DFT results

formula; space group; case; functional; electron mobility in the photodiode [cm²/(V s)]; hole mobility in the photodiode [cm²/(V s)]
tetragonal CuMg2AlTe4 (copper magnesium aluminum telluride); I-4, tetragonal; wavelength: 355, thickness: 2000, diameter: 80, bias: 5, gap: HSE06, bands: hse06; AMSET (on HSE06's bands); 639.5; 67.9
monoclinic BiSe2 (bismuth selenide); C2/m, monoclinic; -; AMSET (on r2SCAN's bands); 165.3; 94.4
rhombohedral La4Sn3GeO14; R-3m, rhombohedral; wavelength: 193, thickness: 1200, diameter: 40, bias: 3, gap: HSE06, bands: semilocal; AMSET (on r2SCAN's bands); 89.7; 2.4
orthorhombic SiS2; Ibam, orthorhombic; wavelength: 248, thickness: 2000, diameter: 50, bias: 3, gap: HSE06, bands: semilocal; AMSET (on r2SCAN's bands); 94.9; 31.5